| Formula | Symmetry | Method | Remark | Result |
|---|---|---|---|---|
| Rb4Ta3NbO12 | Im-3m, cubic | GGA-PBEsol | doubtful | hole conductivity effective mass (directional harmonic mean) 1.417 m_0 |
| NaAgSe | P63/mmc, hexagonal | r²SCAN | doubtful: the gap is so narrow that the bands may be inverted | hole conductivity effective mass (directional harmonic mean) 0.082 m_0 |
| CdInAlTe4 | I-4 | mTASK | - | hole conductivity effective mass (directional harmonic mean) 0.365 m_0 |
| GaAl4As4Sb | I-4m2 | GGA-PBEsol | - | hole conductivity effective mass (directional harmonic mean) 0.190 m_0; GH 37.02 GPa; Young's modulus (Voigt–Reuss–Hill average) 93.81 GPa; single-crystal elastic constant C11 124.2 GPa; single-crystal elastic constant C12 27.28 GPa |
| Cs2K2OIBr | I4mm, tetragonal | GGA-PBEsol | doubtful | hole conductivity effective mass (directional harmonic mean) 1.999 m_0 |
| BeZn5O6 | P31m, trigonal | mBJ | - | hole conductivity effective mass (directional harmonic mean) 1.264 m_0 |
| KNaYScSe4 | P2/m, monoclinic | AM05 | - | hole conductivity effective mass (directional harmonic mean) 0.398 m_0 |
| AgMgAsS4 | I-4 | mBJ | - | hole conductivity effective mass (directional harmonic mean) 1.738 m_0 |
| TaRuBi | F-43m, cubic | GGA-PBEsol | - | hole conductivity effective mass (directional harmonic mean) 0.647 m_0; GH 57.16 GPa; Young's modulus (Voigt–Reuss–Hill average) 154.6 GPa; single-crystal elastic constant C11 263.0 GPa; single-crystal elastic constant C12 129.8 GPa |
| ScGa4AlN6 | P3m1, trigonal | GGA-PBEsol | - | hole conductivity effective mass (directional harmonic mean) 0.641 m_0; GH 68.30 GPa; Young's modulus (Voigt–Reuss–Hill average) 181.8 GPa; single-crystal elastic constant C11 323.5 GPa; single-crystal elastic constant C12 120.3 GPa |
| AgCuPbSiTe4 | I-4, tetragonal | GGA-PBEsol | - | hole conductivity effective mass (directional harmonic mean) 0.331 m_0 |
| HfPbGe2O8 | Pmmm, orthorhombic | AM05 | - | hole conductivity effective mass (directional harmonic mean) 1.574 m_0 |
| BaMg2SbBi | P3m1, trigonal | r²SCAN | - | hole conductivity effective mass (directional harmonic mean) 0.219 m_0; GH 25.85 GPa; Young's modulus (Voigt–Reuss–Hill average) 63.14 GPa; single-crystal elastic constant C11 72.70 GPa; single-crystal elastic constant C12 21.14 GPa |
| KSc2NbO6 | R3, rhombohedral | OFR2 | doubtful | hole conductivity effective mass (directional harmonic mean) 1.961 m_0 |
| NaAuBaSe2 | P2/c, monoclinic | AM05 | - | hole conductivity effective mass (directional harmonic mean) 0.700 m_0 |
| K2AgPO4 | I-42m, tetragonal | v2-sregTM | - | hole conductivity effective mass (directional harmonic mean) 1.768 m_0 |
| BeAl2Te4 | I-4, tetragonal | r²SCAN | - | hole conductivity effective mass (directional harmonic mean) 0.365 m_0 |
| Cs4BeP2 | R-3m | GGA-PBEsol | - | hole conductivity effective mass (directional harmonic mean) 1.069 m_0; GH 7.32 GPa; Young's modulus (Voigt–Reuss–Hill average) 18.99 GPa; single-crystal elastic constant C11 26.92 GPa; single-crystal elastic constant C12 12.67 GPa |
| Zn3Se2Te | Imm2 | r²SCAN | - | hole conductivity effective mass (directional harmonic mean) 0.269 m_0 |
| CaZr2SO8 | Cmmm, orthorhombic | MS-B86bl | - | hole conductivity effective mass (directional harmonic mean) 3.026 m_0 |
| BaPbWO6 | P312, trigonal | HLE17 | doubtful | hole conductivity effective mass (directional harmonic mean) 5.723 m_0 |
| BaCa3O4 | P4/mmm | GGA-PBEsol | - | hole conductivity effective mass (directional harmonic mean) 0.742 m_0; GH 56.14 GPa; Young's modulus (Voigt–Reuss–Hill average) 140.8 GPa; single-crystal elastic constant C11 171.9 GPa; single-crystal elastic constant C12 63.78 GPa |
| BaSr5SSe3Te2 | Cm, monoclinic | vdW-DF-C09 | - | hole conductivity effective mass (directional harmonic mean) 0.423 m_0 |
| CdZn3SnO6 | R3m, rhombohedral | r²SCAN+D3(BJ) | - | hole conductivity effective mass (directional harmonic mean) 0.405 m_0 |